Computed values

HISS gives an N vacancy near the interface of Si3N4 on GaN(1-100) (1.6 Å into the GaN from interface 2, at a site bonded to 4 Ga) (remark: one site in one model; shallow levels aren't counted) a stable charge state q at E$_F$ = E$_V$ (GaN) of 3 e and a stable charge state at the CBM of GaN of -1 e. r2SCAN meta-GGA gives interstitial H near the interface of Al2SiO5 on GaN(0001) (3.3 Å into the amorphous Al2SiO5 from interface 2, the N face, (000-1), of GaN against Al2SiO5, bonded to 1 O at charge +1, bonded to 2 Al at charge -1) (remark: one site in one model; shallow levels aren't counted; includes a wider rearrangement of the stack) a stable charge state q at E$_F$ = E$_V$ (GaN) of 1 e and a stable charge state at the CBM of GaN of -1 e.